Calculations on an In atom (bonded to 5 O at 2.08 to 2.27 Å) in amorphous InGaZnO_x (In/Ga/Zn molar ratio 10/1/1) (melt-quench model no. 2, without defects) with HSE06 on r2SCAN geometries (remark: such values missed their lab check, which had only other elements; a learned potential made the glass) yield a C_Q (e²qQ/h) of ¹¹⁵In of 120 MHz.

Calculations on a surface Ru atom (bonded to 9 Ru, and to C of the adsorbate; 0.1 Å above the adsorbate-free surface's top heavy atom) beside intact adsorbed CO2 on bare Ru(0001) (coverage 0.99 per nm²) with r2SCAN ΔSCF on r2SCAN+rVV10 geometries yield a Ru 3d5/2 core-level binding energy relative to EF (calibrated against one experimental peak) of 279.72 eV, a Ru 3d5/2 core-level shift with respect to the substrate line of -0.28 eV, an initial-state term of ΔEB(Ru 3d5/2) relative to the substrate line of -0.27 eV and a final-state (screening) contribution to the Ru 3d5/2 binding energy shift from the substrate line of -0.01 eV.

With PBEsol, we obtain for tetragonal (P42/nmc) ZrO2 with Y on 6.25% of the cation sites and compensating vacancies on 1.56% of the O sites (stress-free, one quasi-random Zr30Y2O63 cell) (remark: the same calculation in r2SCAN+rVV10 missed its lab check) a tr(ε^S)/3 (static, relative) of 43.3, a smallest eigenvalue of the static εr tensor at zero strain change of 22.6, an intermediate principal low-frequency dielectric constant at constant strain, ionic plus electronic of 52.6 and a greatest principal value of the static relative permittivity tensor at zero strain change of 54.6.

Calculations on the aqueous oxidation of the Si-Si bond of Si(OH)-Si across the dimer of a nine-atom cage cut from Si(100) and capped with H (a cluster model of silicon) by H2O2 (1 M etchant, +3 explicit H2O, multi-step oxidation) with PBE0-D3(BJ)/SMD//B3LYP-D4 (remark: this method missed its lab check) yield a ΔG of the reactant complex vs. separated reactants (25 °C) of 18.4 kJ/mol, a relative Gibbs energy of the intermediate adduct (25 °C, separated reactants taken as zero) of 72.6 kJ/mol, a TS2 free energy at 25 °C referenced to infinitely separated reactants (Si-O bond making, Si-Si and O-O bond breaking, 2 H transfers) of 78.4 kJ/mol and a Gibbs free energy change from the separated reactants to the product complex at 25 °C of -467.9 kJ/mol.

With PBEsol + Boltzmann transport with a constant relaxation time, we obtain for Ni3P-type Ta3Ge (cell and coordinates from the r²SCAN meta-GGA) (remark: the same calculation in r2SCAN missed its lab check on Hall coefficients for a constant mean free path) an ordinary low-field Hall coefficient RH for B ∥ a at 295 K (negative for electrons) of 4.77 ×10⁻¹⁰ m³/C, a low-field ordinary RH (295 K, H ∥ c) of 17.2 ×10⁻¹⁰ m³/C and an ordinary Hall coefficient R0 in the weak-field limit at 295 K, averaged over directions (negative for electron-like carriers) of 8.93 ×10⁻¹⁰ m³/C.

With r2SCAN+rVV10, we obtain for yttrium-doped HfO2, monoclinic P21/c polymorph, 6.25% cation-site substitution, 1.56% of O sites vacant as compensation (film constrained in plane to the (001) net of the polar phase, biaxially strained by -2%, own lowest-energy orientation, alloy modeled by one Hf30Y2O63 SQS) a ρ of 10.109 g cm⁻³ and an effective infrared-active mode frequency of 360 cm-1.

Calculations on *MoO2Cl2 + *SiI3 → *MoO2Cl + *SiClI3 on Si-terminated Mo3Si(110) with optB88-vdW//rev-vdW-DF2 (remark: the same calculation in rev-vdW-DF2 missed its lab check; close to its periodic image, so may depend on the cell's size; further bonds break past the saddle) yield a transition-state energy relative to the separately adsorbed reactants of 0.77 eV.

With transition-state theory on HSE06-D3(BJ)//r2SCAN+rVV10, we obtain for the reaction O-Ru(EtCp)* + O3 → O-Ru(EtCpO3)* (oxidant's insertion; following O-H* + Ru(EtCp)(dmpd) → O-Ru(EtCp)* + Hdmpd; the grafted Ru is bonded to one O and one OH of the surface; dmpd = 2,4-dimethylpentadienyl) on OH-terminated α-cristobalite SiO2(101), 4.9 single SiOH/nm² (slab model with a 1.63 nm² lateral cell) (remark: not checked against measurements; a spin crossing wasn't calculated; its electronic state is in doubt; one determinant describes ozone poorly; the surface has already gained unpaired spins) a log10[k(100 °C)/s⁻¹], starting from the adsorbed state of 1.4, a log10[k(200 °C)/s⁻¹], starting from the adsorbed state of 3.9, a log10[k(300 °C)/s⁻¹], starting from the adsorbed state of 5.5 and a log10[k(400 °C)/s⁻¹], starting from the adsorbed state of 6.7.

With r2SCAN, we obtain for an O atom (bonded to 1 In and 2 Ga; 3.06 Å from the defect) at an O vacancy (charge +2; the missing O was bonded to 3 In and 1 Zn; nearest metals In at 2.2 Å, In at 2.3 Å, In at 2.6 Å, Zn at 2.7 Å and Ga at 3.1 Å) in a-InGaZnO4 cooled at a rate of 3 × 10¹² K/s (remark: such values missed their lab check; a learned potential made the glass) a ¹⁷O C_Q of 5.82 MHz and an electric-field-gradient (EFG) asymmetry η of 0.68.

Calculations on the gas-phase ion-pair formation e⁻ + Ir(acac)(CO)2 → Ir(CO)2⁺ + acac⁻ + e⁻ (acac: acetylacetonato) with B2GP-PLYP-D3(BJ)//ωB97X-D3(BJ) (remark: not checked against measurements; a ground state's spin is unsure) yield a 0 K thermochemical threshold energy of 10.49 eV.

Calculations on a free-standing ZrO2 slab (parent phase: tetragonal P42/nmc, orientation: (100), cation layers: 8) (1 adsorbed NH3 per face per 37 Å² surface unit cell, indices based on a 3.6 × 3.6 × 5.2 Å unit cell) with r2SCAN+rVV10 (remark: not checked against measurements; it may have no barrier to the lower form; sensitive to the arrangement of H; only metastable) yield an eff. coordination no., cation layer 1 from the higher-vacuum-level side of 5.7, an eff. coordination no., cation layer 2 from the higher-vacuum-level side of 6.3, an eff. coordination no., cation layer 3 from the higher-vacuum-level side of 7.1, an eff. coordination no., cation layer 4 from the higher-vacuum-level side of 6.7, an eff. coordination no., cation layer 5 from the higher-vacuum-level side of 6.8 and an eff. coordination no., cation layer 6 from the higher-vacuum-level side of 6.4.

With HSE06 on r2SCAN geometries, we obtain for W-doped SnO2 (P42/mnm, 6.25% of Sn sites substituted, 1.7×10²¹ cm⁻³) (periodically repeated neutral dopants, lattice constants fixed at the undoped r2SCAN values, no SOC) (remark: not checked against measurements; dopant states pin the Fermi level, so the carrier count is an estimate) a mean energy of the lowest minority-spin W d level in the conduction band (above the valence band edge) of 5.52 eV, a bottom of the lowest minority-spin W d level in the conduction band (above the valence band edge) of 5.48 eV, a top of the lowest minority-spin W d level in the conduction band (above the valence band edge) of 5.57 eV, a filling of the lowest minority-spin W d level in the conduction band of 0.0 % and a share on W of the lowest minority-spin W d level in the conduction band of 49 %.

Calculations on the reaction BCl(NH3)(g) → B(NH3)(g) + Cl(g) with ωB97M-V//ωB97X-D3(BJ) (remark: not checked against measurements) yield a bond dissociation energy D_0 of 5.01 eV.

With r2SCAN+rVV10//rev-vdW-DF2, we obtain for AlF/Ir(111) (remark: the same calculation in rev-vdW-DF2 missed its lab check) an E_ads (negative if bound) of -4.01 eV and a formation energy w.r.t. Al(s) + HF(g) + H2(g) of -3.56 eV.

Calculations on an O atom (bonded to 4 In; 2.62 Å from the defect) at an O vacancy holding two H (charge 0; as two H on metals; the missing O was bonded to 3 In; nearest metals In at 1.9 Å, In at 2.1 Å, In at 2.1 Å, In at 3.7 Å and In at 3.7 Å) in non-crystalline In-Ga oxide of metal composition In:Ga = 3:1 with HSE06 on r2SCAN geometries (remark: such values missed their lab check; a learned potential made the glass) yield a ¹⁷O C_Q of -2.83 MHz.

Calculations on gaseous NF2 (name: nitrogen difluoride) with binary-encounter-Bethe (BEB) theory on Hartree-Fock orbitals with an ωB97M-V threshold (remark: not checked against measurements) yield an electron-impact total ionization cross section (TICS) at 200 eV of 3.26 Å², an electron-impact total ionization cross section (TICS) at 500 eV of 2.20 Å² and an electron-impact total ionization cross section (TICS) at 1000 eV of 1.42 Å².